- CsPbO6I (space group P312), on the lattice of CsGeO6I: r2SCAN (remark: without LO-TO splitting) top optical phonon 725 cm-1
- HgMg3Te4 (space group Amm2): r2SCAN (remark: without LO-TO splitting) top optical phonon 279 cm-1
- TiSi (space group No. 123), cell parameters taken from TiAl: PBEsol (remark: without LO-TO splitting) top optical phonon 271 cm-1
- L21 ScCu$_{2}$Al: PET-OMat-S (machine-learned potential) (remark: without LO-TO splitting) top optical phonon 275 cm-1